DFT results

CoPdNi2N (space group P4/mmm) by DFT (PBEsol) (remark: not the ground state) => mean density of states in a window of roughly ±0.4 eV centred on E_F 1.386 states/eV per atom, arithmetic mean of the Voigt and Reuss shear moduli 75.16 GPa, polycrystalline Young's modulus (Hill) 204.2 GPa, C11 370.1 GPa, C12 173.1 GPa, C13 173.2 GPa
Mg2ZrAu4Ge (space group P4/mmm) by DFT (PBEsol) => electrical resistivity at 300 K 35.0 μΩ-cm
SnPb3SSe3 (space group R3m) by DFT (r2SCAN) => volume per atom 28.2 Å3/atom
orthorhombic gadolinium scandate by HISS => largest atomic spin magnetic moment 6.927 μB
Pb5HgTe6 (space group C2/m) by SCAN => E_f -0.31 eV/atom
ordered ScOI0.25Br0.75 (space group Cm) by MACE-MPA-0+D3(BJ) (machine-learned potential) => maximum zone-centre vibrational frequency of the computational cell 572.5 cm-1
FrKTiCl6 (space group F-43m) by DFT (PBEsol) => bulk modulus K 12 GPa
CaIn2SnO6 (space group R3) by DFT (r2SCAN) => average electron effective mass 0.26 m0
TaPt5 (space group P2/m) by r²SCAN+rVV10 => mean density of states in a window of roughly ±0.4 eV centred on E_F 0.682 states/eV per atom
In4N2PAs (space group I-4), -1.5% biaxial strain in the (001) plane by DFT (r2SCAN) (remark: without LO-TO splitting) => highest phonon wavenumber at q = 0 (without LO–TO splitting) 522 cm-1
Na3WO3F3 (space group R3) by DFT (PBEsol) => arithmetic mean of the Voigt and Reuss shear moduli 25.09 GPa, polycrystalline Young's modulus (Hill) 63.91 GPa, C11 88.18 GPa, C12 35.61 GPa, C13 28.79 GPa
Sc2Cd (space group Cmcm) by DFT (PBEsol) => volume per atom 21.9 Å3/atom
Mg6ZnCd3 (space group Cm) by DFT (LDA) (remark: doubtful: it includes the strain energy of another functional's geometry) => formation energy referenced to the Immm phases of Mg3Zn2 and Mg3Cd2 8.652 meV/atom
Cu2ZnSnSeTe3 (space group Cm) by SCAN => mean density of states in a window of roughly ±0.2 eV centred on E_F 0.068 states/eV per atom
magnesium selenide (space group P4_2/mnm) by DFT (PBEsol) => volume per atom 27.3 Å3/atom
CaIn2TiO6 (space group R3), at 6 GPa by DFT (r2SCAN) (remark: without LO-TO splitting) => highest phonon wavenumber at q = 0 (without LO–TO splitting) 672 cm-1
Ag2TlBiCl6 (space group R3), +3% biaxial strain in the (0001) plane by DFT (r2SCAN) => static relative permittivity 14.6
AcSCl (space group F-43m), +1% biaxial strain in the (111) plane, other dimensions held by HSE12 => calculated smallest valence-to-conduction band gap at the same k-point 5.134 eV, E_strain 2.122 meV/atom, ⟨σ_∥⟩ (tension positive) 1.242 GPa
ScP2 (space group P6/mmm) by MS0 => volume per atom 17.0 Å3/atom
P2Te3 (space group C2/m) by HSE06+D3(BJ) => calculated bandgap 0.23 eV
NbNi3 (space group P6_3/mmc) by DFT (r2SCAN) => phonon-limited basal-plane resistivity at 300 K 25.45 μΩ-cm, e-ph resistivity at 300 K (I ∥ c) 33.57 μΩ-cm, λ 0.323, electronic mean free path ℓ at 300 K 7.943 nm
GaAlNP (space group R3m), +0.5% biaxial strain in the (0001) plane by DFT (PBEsol) (remark: without LO-TO splitting) => highest phonon wavenumber at q = 0 (without LO–TO splitting) 666 cm-1
Pb4Cd2S3Se3 (space group C2/m), +1.5% uniaxial strain along [010] by DFT (PBEsol) => E_strain 1.162 meV/atom, stress along the uniaxial loading direction (positive for tension) 0.992 GPa
EuAl2GaSi (space group I4mm) by LDA+U => magnetic moment per atom 1.42 μ_B/atom